Na3AgCl3Br (Pm-3m) by r2SCAN meta-GGA -> static k value 8